Computed values

[LAK on r²SCAN geometries] amorphous In-Ga oxide (In:Ga = 1:1), In atom (bonded to 5 O and 1 H; to 5 O without the defect; 2.12 Å from the defect) at interstitial H (charge -1; as H on metal; nearest metals In at 1.8 Å, In at 2.1 Å, In at 3.1 Å, Ga at 3.3 Å and Ga at 3.3 Å) (remark: such values missed their lab check, which had only other elements; a learned potential made the glass; usually not the lowest form at this charge; includes a lasting rearrangement of the glass): C_Q(¹¹⁵In) = -244 MHz
[r²SCAN+rVV10 on rev-vdW-DF2 geometries] bare (110) surface of NiAl, ordered monolayer of the phosphonic acid C2H7O3P (R-PO(OH)2 → RPO3H* + ½ H2, R = ethyl), coverage 3.46 molecules nm⁻², 2 per surface cell (remark: not checked against measurements): SAM formation energy per molecule vs the unfunctionalized surface and gas-phase precursor (negative if exothermic) = -2.45 eV, work function Φ of the uncoated substrate = 4.88 eV
[r²SCAN+rVV10] Wulff shape of zinc blende (F-43m) ZnO, bare, built from the faces (110) (remark: not checked against measurements): A_(110)/A_tot = 100 %
[r²SCAN+rVV10 on rev-vdW-DF2 geometries] bare TiN(100), ordered monolayer of the thiol C11H22S (R-SH → RS* + ½ H2, R = undec-10-enyl), 3.74 molecules per nm², 1 per cell (remark: not checked against measurements): SAM formation energy per molecule vs the unfunctionalized surface and gas-phase precursor (negative if exothermic) = -2.17 eV, work function Φ of the uncoated substrate = 2.80 eV